r²SCAN gives interstitial boron in Ni2Al3 (space group P-3m1, no. 164) (another low-energy configuration, substitutional B on the Ni sublattice with the ejected Ni left off-lattice, B with 8 Al and 3 Ni neighbors and 0.23 Å from the closest Ni site of the perfect crystal) a vibrational energy ħω of B in the fixed host (lowest of three modes) of 34 meV, a vibrational energy ħω of B in the fixed host (middle of three modes) of 39 meV and a vibrational energy ħω of B in the fixed host (highest of three modes) of 41 meV.